Computed values

LDA predicts that Mn6ZnGeC2 [P4/mmm, No. 123] (+0.5% uniaxial strain parallel to [001]) has a density of states N(E) averaged over approximately E_F ± 0.2 eV of 0.855 states/eV per atom, a spin polarization near the Fermi level of -18.83 %, a largest atomic spin magnetic moment of 1.572 μ_B, an E(ε) − E(0) of 0.351 meV per atom and a longitudinal stress in uniaxial tension (+) or compression (−) of 2.282 GPa.
PBEsol gives In2GaAs3 [I-4m2, No. 119] (remark: doubtful) an elastic stiffness coefficient c44 of 38.63 GPa, an isotropic Poisson ratio (VRH) of 0.293, a Vickers hardness H_V from an empirical formula of 4.299 GPa, a v_L (polycrystal) of 4.201 km s⁻¹, a transverse wave speed c_T in a polycrystalline solid of 2.274 km s⁻¹ and a Debye temperature from elastic wave velocities of 253.9 K.
r²SCAN gives GeSi3C3Sn [Pm, No. 6] a unit-cell parameter a of 5.920 Å, a lattice parameter b of 3.369 Å, a c-axis length of 11.24 Å, a ρ_calc of 4.614 g/cm³, an avg. NN distance r_NN of 1.982 Å and a conventional unit cell angle β of 90.02 degrees.
PBEsol gives a sheet of WSeTe a calculated band gap E_g of 1.47 eV.
PBE predicts that PdPt2Ni [Pmmm, No. 47] has a unit-cell parameter a of 2.748 Å, a lattice parameter b of 3.807 Å, a c-axis length of 5.535 Å, a ρ_calc of 15.92 g/cm³, an avg. NN distance r_NN of 2.686 Å and a minimum distance from Pd to its nearest neighbors of 2.748 Å.
HSE06 predicts that chalcopyrite MgSiN2 [I-42d] (-0.8% uniaxial strain along [001]) (remark: doubtful: it includes the strain energy of another functional's geometry) has an E(ε) − E(0) of -0.347 meV per atom.
revPBE predicts that LaScO3 [P3m1] (at 4 GPa) has an electron effective mass m* of 1.03 mₑ.
PBEsol predicts that orthorhombic Ag2SO4 [Fddd] (-1% biaxial strain in the (100) plane) has a harmonic average of the effective mass of holes over crystal directions of 1.174 mₑ, an E(ε) − E(0) of 0.735 meV per atom and a mean biaxial stress (tension positive) of -0.791 GPa.
HSE06@PBE predicts that AlNbO4 [P-4m2] (at 8 GPa) has a calculated E_g^dir of 4.336 eV.
HSE06 gives Pb3Sn2TiO9 [Pm, No. 6] a calculated E_g^dir of 3.358 eV.
PET-OMat-S (machine-learned potential) predicts that Ca3Ce3Sn2 [Pmmm, No. 47] has a bulk modulus K of 32 GPa.
rev-vdW-DF2 gives Zn6GaBi [R-3m, No. 166] (remark: doubtful: it includes the strain energy of another functional's geometry) a ΔH_f of 0.12 eV/atom.
PBEsol predicts that ordered Ta0.5Nb0.5C [P4/mmm, No. 123] (+1.5% uniaxial strain parallel to [110]) has a cell volume per atom of 11.1 A^3/atom.
r2SCAN+D3(BJ) predicts that ordered Ga0.5Al0.5As [P-4m2, No. 115] (-4.5% equibiaxial strain in (001)) has a cell volume per atom of 21.5 A^3/atom.
HSE06@PBE gives GaAl7As4Sb4 [Cm, No. 8] (+3% equibiaxial strain in (100)) a calculated band gap E_g of 0.88 eV.
optB86b-vdW predicts that cubic CsPbCl3 [Pm-3m, No. 221] has a calculated E_g^dir of 2.210 eV.
Tersoff (force field) gives ordered Si0.5Ge0.5 [P-6m2, No. 187] (-0.8% equibiaxial strain in (0001)) a cell volume per atom of 21.0 A^3/atom.
PBE+D3(BJ) predicts that ordered In0.5Al0.5N [Pmn2_1, No. 31] (-3% equibiaxial strain in (001)) has an electron effective mass m* of 0.19 mₑ.
PET-OMat-S (machine-learned potential) predicts that CoNiSnSi [P4mm, No. 99] (-1.5% equibiaxial strain in (001)) has a cell volume per atom of 14.0 A^3/atom.
PET-MAD-S 1.6 (machine-learned potential) predicts that PbAg4Sb2 [R-3m] has a ΔH_f of 0.01 eV/atom.
LDA gives GeHf3O8 [Pmmm, No. 47] a calculated band gap E_g of 1.55 eV.
PBEsol predicts that YLuSi2O7 [C2, No. 5] has a calculated E_g^dir of 4.712 eV.
vdW-DF-cx gives ordered Ga0.625Al0.375Se [P3m1, No. 156] (remark: doubtful: it includes the strain energy of another functional's geometry) a ΔH_f of -0.66 eV/atom.
SevenNet-l3i5 (machine-learned potential) predicts that Zn3SSeTe [P3m1, No. 156] has a lowest q = 0 optical phonon frequency ν_opt (minus sign if imaginary) of 26.01 cm⁻¹.